compound & space group & functional & formation energy [eV atom⁻¹] \\
\hline
Zn3Cu3S5Se & P1, #1 & PBEsol & -0.4 \\